Computed values

| Compound | Space group | Functional | Frequency of the lowest Γ-point optical mode (negative values denote imaginary frequencies) [cm-1] |
|---|---|---|---|
| tetragonal ZnHg4Se2Te3 | I-4m2 | SG4 | 14.95 |
| LiAgHgSiTe4 | Pc | SevenNet-l3i5 (machine-learned potential) | 22.43 |